First-principles data

Task: estimate the LDA result for Na2BaSnO4 [I-42m].
Answer: hole mass (harmonic mean over directions) 1.436 m_e

Q: What does AM05 give for Rh4Bi4SeS3 [R3]?
A: The hole mass (harmonic mean over directions) is 0.358 m_e.

Q: What does PBEsol+U give for CdMg2S2Se [Imm2] (remark: doubtful)?
A: The hole mass (harmonic mean over directions) is 0.826 m_e.

Task: estimate the r2SCAN+D3(BJ)-ATM result for TiS2Br2 [C2/m].
Answer: hole mass (harmonic mean over directions) 2.829 m_e and highest zone-centre vibration of the computed cell 592.3 cm⁻¹

Task: estimate the r2SCAN result for K2AlO2F [P-3m1].
Answer: hole mass (harmonic mean over directions) 4.700 m_e

Task: estimate the PBEsol result for Li2BaSrAs2 [P-3m1].
Answer: hole mass (harmonic mean over directions) 0.187 m_e, shear modulus (Hill average) 31.59 GPa, Young's modulus (Hill average) 75.34 GPa, elastic constant C11 90.48 GPa and elastic constant C12 17.02 GPa

Q: What does MS2 give for Ga3Al2P3As2 [Imm2]?
A: The hole mass (harmonic mean over directions) is 0.269 m_e.

Task: estimate the r2SCAN result for MgSc2SeS2Te [P1] (remark: doubtful: two programs disagree under PBEsol).
Answer: hole mass (harmonic mean over directions) 2.391 m_e